Simulation summary

When hole-type charge carriers in Mg₂CdZnSe₄ (magnesium cadmium zinc selenide) (space group I4̄2m, #121) is calculated with HSE06 + spin-orbit coupling, the Seebeck coefficient at 900 K (doping 1e+18 per cm³) is 712 μV/K, the Seebeck coefficient at 900 K (doping 1e+19 per cm³) is 514 μV/K, the Seebeck coefficient at 900 K (doping 1e+20 per cm³) is 320 μV/K and the Seebeck coefficient at 900 K (doping 1e+21 per cm³) is 148 μV/K.
We ran DFT (r2SCAN) on CaBiGaB₂O₇ (space group Cmm2, #35) (remark: signs depend on the cell's orientation) and found that its piezoelectric strain coefficient (d15) is -12.8 pC/N, its piezoelectric strain coefficient (d24) is 1.0 pC/N, its piezoelectric strain coefficient (d31) is 1.7 pC/N, its piezoelectric strain coefficient (d32) is -1.1 pC/N and its piezoelectric strain coefficient (d33) is -0.8 pC/N.